Calculated properties

tetragonal TiAl₃ in I4/mmm, no. 139, Ar hopping between interstitial positions, at rest Ar takes a site of Al and pushes that atom out, at the highest saddle for diffusion in three dimensions, Ar next to 3 Al and 2 Ti, host Al displaced off the lattice sites | DFT-r2SCAN | QTAIM atomic charge q(Ar): -0.64 e | volume of the Ar atom's Bader basin: 15.7 Å3
SiIN(C(CH3)(NCH(CH3)2))(CH(CH3)2) adsorbed on Co/Si-terminated CoSi2(110) | rev-vdW-DF2 | intramolecular Si–I bond length of the adsorbed species: 2.53 Å
ZnO, defect pair of a substitutional Li impurity at the Zn site and a substitutional Li impurity at the Zn site, charge -1, spin 1/2, about C1 symmetry, nucleus: Zn with 4 O at 1.95 to 1.98 Å, 1.98 Å from the atom with the most spin | r2SCAN on HSE06 geometries (remark: the isotropic part lacks core polarization) | a_iso(⁶⁷Zn): -21.5 MHz | ⁶⁷Zn anisotropic hyperfine constant b (A∥ = a + 2b): -2.60 MHz
α-cristobalite SiO2(101) with 4.9 single silanols per nm², band of the antisymmetric Hf-N stretch of N bonded to two C and Hf (mixed with the rock of CH3 bonded to N; bend of OH bonded to Hf and Si; one mode per cell) at the reacting site after the step B-O-H* + Hf(NMe2)4 → B-O-Hf(NMe2)3* + HNMe2 (earlier: BCl3 binds at O-H and loses Cl as HCl, then H2O replaces the grafted group's Cl with OH, releasing HCl (twice)), 1.6 nm² cell | r2SCAN+rVV10 (remark: the product may have lower forms) | average length of the stretching bonds: 2.035 Å | interatomic force constant along the bond axis, from the Cartesian Hessian: 17.5 eV/Å² | proportion of the band due to the named motion: 36 %
OH-covered monoclinic HfO₂(-111) (2.3 terminal OH nm⁻², 2.3 bridging OH nm⁻²), band of the bend of OH bonded to Hf and Zr (mixed with the Zr-O stretch of OH bonded to Hf and Zr; symmetric Hf-O stretch of OH bonded to two Hf; the lower in wavenumber of 2 such; one mode per cell) at the reacting site after the step O-H* + ZrCl4 → O-ZrCl3* + HCl, 1.3 nm² cell | r2SCAN+rVV10 (remark: not checked against measurements; the product may have lower forms; less sure, as it couples to atoms that were held) | infrared band strength per cell for out-of-plane polarisation: 19 km/mol
Zn-substituted GaAlAs₂ (P-4m2, 6.25% of Ga atoms replaced, dopant density 6.8×10²⁰ cm⁻³), ordered alloy, periodic array of neutral dopants, at the undoped r2SCAN lattice, no spin-orbit coupling | TASK on r2SCAN geometries (remark: the same calculation in HSE06 missed its lab check) | optical effective mass of holes m*_opt: 0.489 m_0 | Drude plasma frequency: 1.39 eV
amorphous HfOF2, reaction HfH3* + F* + H2(g) → HfH4* + HF(g) at a top Hf atom (originally bonded to 6 F), 1.39 nm² cell | rev-vdW-DF2//r2SCAN+rVV10 (remark: not checked against measurements; one site of one small amorphous model) | ΔE_uptake of the ligand: 1.79 eV
C vacancy near the interface of a SiO₂ layer on 4H-SiC(11-20), 6.9 Å into the 4H-SiC from interface 1, at a site bonded to 4 Si, Fermi level at the VBM of 4H-SiC, against graphite | DFT-HSE06 (remark: one site in one model; not checked against measurements) | defect formation energy E_f for q = +2: 1.59 eV | defect formation energy E_f for q = +1: 3.16 eV | defect formation energy E_f for q = 0: 4.78 eV | defect formation energy E_f for q = -1: 7.60 eV | defect formation energy E_f for q = -2: 10.27 eV
the transition state of the gas-phase ligand exchange MoI4 + BCl3 → MoClI3 + BCl2I, triplet path, step 1 of 2 | ωB97X-D3(BJ) | length of the Mo–I bond that is cleaved in the reaction: 2.61 Å | Mo–I Mayer BO (bond cleaved in the reaction): 1.01 | length of the B–Cl bond that is cleaved in the reaction: 1.84 Å | B–Cl Mayer BO (bond cleaved in the reaction): 0.98 | distance between the Mo and Cl atoms that become bonded in the reaction: 2.63 Å | Mayer bond order of the new Mo–Cl bond made by the reaction: 0.43
amorphous indium-zinc oxide (2:1 In:Zn), O atom (bonded to 2 In and 2 Zn; 3.66 Å from the defect) at interstitial H (charge -1; as H on metal; nearest metals Zn at 1.7 Å, In at 2.1 Å, In at 2.2 Å, In at 3.0 Å and In at 3.0 Å) | DFT-r2SCAN (remark: not checked against measurements; a learned potential made the glass; usually not the lowest form at this charge; without the cell's charged background, about 0.2 eV higher per unit of positive charge; with the core hole its sign may differ) | O 1s XPS binding energy shift (initial-state approximation) referenced to the mean of all O sites in the defect-free film: -0.25 eV | O 1s binding energy shift without final-state effects, relative to the same atom in the absence of the defect: -0.10 eV
Si(110)–SiO₂ interface, Si atom (bonded to 1 O at 1.66 Å and 3 Si at 2.34 to 2.40 Å; 5.3 Å from the defect's centre; 0.7 Å into the Si from the interface) at interstitial H (charge +1; 0.1 Å into the amorphous SiO2 from the interface) in a stack | PBEsol ΔSCF on HSE06 geometries (remark: atoms' shifts narrowly missed their lab check; one small model of the interface; the frozen core made Si's shifts 12% too large in test molecules) | defect-induced shift in the Si 2p binding energy of the same atom: 0.20 eV | initial-state Si 2p binding energy shift relative to the same atom in the defect-free structure: 0.22 eV | screening part of the defect-induced Si 2p core-level shift (same atom, with vs. without the defect): -0.02 eV
4H-SiC, defect pair of a substitutional Al impurity at the Si site and a substitutional Be impurity at the Si site, 4H polytype, charge -1, spin 1, on the hexagonal site of Si and the hexagonal site of Si, about C1 symmetry, nucleus: C with 3 Si at 1.85 to 1.87 Å and 1 Al at 2.01 Å, 5.46 Å from the atom with the most spin | r2SCAN on HSE06 geometries (remark: the ground state is unsure; in a test radical the isotropic part was over 25% off the all-electron value) | isotropic HFCC for ¹³C: 10.5 MHz | ¹³C anisotropic hyperfine parameter b (A∥ = a + 2b): 5.78 MHz
the first intermediate in the aqueous cleavage of the Si-N bond of Si(NH2)2(OH)-NHSiH3 (a cluster model of silicon nitride) by acid hydrolysis with H3O⁺, 6 further explicit waters, etchant at 1 mol/L, associative path; at this point: adduct | B3LYP-D4/C-PCM | Si–N(leaving group) distance: 1.728 Å
wurtzite GaN in P63mc, F on N's site next to interstitial H, net spin 0 μB at charge +3 and 1 μB at charge +2 | HISS (remark: one charge is never the lowest (negative U); the pair isn't bound at some charges; this method missed its lab check) | charge-state transition level (3+/2+) referenced to the VBM: 3.07 eV | charge-state transition level (3+/2+) under the CBM: 0.99 eV
Al(iPr-amd)Cl2 adsorbed on Al/Cu-terminated θ-CuAl2(101), iPr-amd: N,N'-diisopropylacetamidinate | rev-vdW-DF2 | adsorption zero-point energy difference, adsorbed minus free state: 0.01 eV | net QTAIM charge on the adsorbate: -0.47 e | adsorption-induced work function shift Δφ for a surface area of 1.88 nm² per adsorbate: -0.52 eV | highest harmonic wavenumber of the adsorbate: 3068 cm^-1
cubic ordered In₀.₂₅Al₀.₇₅P in P-43m, no. 215, substitutional Rh impurity at the In site, an ordered alloy | DFT-HSE06 (remark: a charge may not be stable) | highest stable charge state: 2 e | lowest value of q among the stable charge states: -2 e
Ru(0001) with no preadsorbed species, band of the symmetric Ru-O stretch of O bonded to two Ru (one mode per cell) at the reacting site after the step RuO4 → RuO3* + O*, 1.0 nm² cell | DFT-PBEsol (remark: such values missed their lab check in r2SCAN+rVV10; the product may have lower forms) | harmonic wavenumber: 626 cm^-1
bond scission step AlI₃* → AlI₂* + I* on the Al/Ir-terminated (110) facet of IrAl decorated with Al adatoms at 3.9 nm⁻², 1.02 nm² cell | optB88-vdW//rev-vdW-DF2 (remark: the same calculation in rev-vdW-DF2 missed its lab check on clean surfaces' barriers; it may split as it lands) | activation energy from the adsorbed reactant: 0.05 eV
amorphous In-Ga-Zn oxide (In:Ga:Zn = 1:3:2), O atom (neighbours Ga at 1.83 Å (which has 4 O), Zn at 2.03 Å (4 O), Zn at 2.06 Å (4 O), In at 2.30 Å (6 O)), defect-free, quenched sample 5, 1 eV broadening, energy scale calibrated to ZnO's measured peak | r2SCAN with a full core hole (remark: not checked against measurements; a learned potential made the glass) | O K-edge XAS peak cross-section (1st of 3 peaks): 1.29 Mb | O K-edge absorption cross section at the 2nd of 3 peaks: 0.54 Mb | O K-edge absorption cross section at the 3rd of 3 peaks: 0.36 Mb
gaseous InMe2(dmae), name: (2-dimethylaminoethoxo)dimethylindium | binary-encounter-Bethe (BEB) theory on G0W0 levels//ωB97X-D3(BJ) (remark: not checked against measurements) | position of the maximum in the electron ionisation cross-section: 76 eV
alpha-Al2O3 in R-3c, Ni on Al's site, charge 0, spin 1/2, about C1 symmetry, nucleus: Ni with 6 O at 1.87 to 2.01 Å, part of the defect and with the most spin | DFT-HSE06 | Voronoi atomic spin population ρ: 0.873 electrons | atomic d spin population ρd (PAW sphere): 0.865 electrons
AlN, defect pair of a substitutional Mg impurity at the Al site and a substitutional Si impurity at the Al site, charge +1, spin 1/2, about C1 symmetry, nucleus: Mg with 4 N at 1.98 to 2.24 Å, part of the defect, 2.24 Å from the atom with the most spin | DFT-HSE06 | e²qQ/h for ²⁵Mg: 21.7 MHz | asymmetry parameter η: 0.26 | Voronoi atomic spin population ρ: 0.024 electrons | s-orbital spin population in the atom's PAW sphere: -0.004 electrons | p-orbital spin population in the atom's PAW sphere: 0.006 electrons | atomic d spin population ρd (PAW sphere): 0.005 electrons
(111)-oriented bixbyite In₂O₃ with a bare surface, I atom (bonded to 2 In of the surface) of reacted SiH2I2 (split into H2ISi (on O) and I (on In)), coverage 0.56 per nm² | HSE06 ΔSCF on r2SCAN+rVV10 geometries (remark: its lab check passed, but had no case like this; other products may be lower) | EB(I 3d5/2) (adsorbate-free surface E_vac = 0, calibrated to one experimental line): 624.53 eV
N-substituted Si₃Ge (P-4m2, 1.56% of Ge atoms replaced, dopant density 1.9×10²⁰ cm⁻³), ordered alloy, periodic array of neutral dopants, at the undoped r2SCAN lattice, a competing form, site symmetry -42m | DFT-r2SCAN (remark: not checked against measurements) | energy relative to the preferred form with site symmetry m: 0.30 eV | average N nearest-neighbor distance: 2.034 Å | deviation of the nitrogen position from the ideal site: 0.00 Å